Simulation summary

We ran GFN1-xTB (tight binding) on SnSi2 [I4_1/amd] (-0.8% (110) biaxial strain) and found that its strain-induced change in total energy is 0.987 meV/atom and its mean in-plane stress (negative in compression) is -0.796 GPa.

When CdAl4As4S [R3m] (+1.5% biaxial strain in the (0001) plane, other dimensions held) is calculated with PET-MAD-S 1.6 (machine-learned potential), the strain-induced change in total energy is 5.091 meV/atom and the mean in-plane stress (negative in compression) is 2.264 GPa.

When Al5P3BiSb [R3m] (applied [1-100]–[0001] shear of +3.6%) is calculated with HISS, the strain-induced change in total energy is 3.449 meV/atom and the shear stress component is 1.270 GPa.

We ran PET-MAD-S 1.6 (machine-learned potential) on SnPdF6 [R-3] (+1.5% biaxial (0001) strain at constant perpendicular cell length) and found that its strain-induced change in total energy is 0.755 meV/atom and its mean in-plane stress (negative in compression) is 0.519 GPa.

When 2H-tungsten(IV) sulfide (+1.5% biaxial (0001) strain at constant perpendicular cell length) is calculated with r2SCAN+D3(BJ), the strain-induced change in total energy is 7.564 meV/atom and the mean in-plane stress (negative in compression) is 4.487 GPa.

We ran DFT-LDA on Zn4SSeTe2 [Cm] (+3% uniaxial deformation along [010], cell otherwise fixed) and found that its strain-induced change in total energy is 6.830 meV/atom and its σ_uniaxial (tensile > 0) is 2.995 GPa.

When ordered Mg0.5Zn0.5O [P-4m2] (-4.5% (001) biaxial strain) is calculated with MS2, the strain-induced change in total energy is 17.32 meV/atom and the mean in-plane stress (negative in compression) is -5.654 GPa.

When Sn2CdPbSe4 [Pmmm] (applied [100]–[010] shear of +3.38%) is calculated with DFT (PBEsol), the strain-induced change in total energy is 1.234 meV/atom and the shear stress component is 0.482 GPa.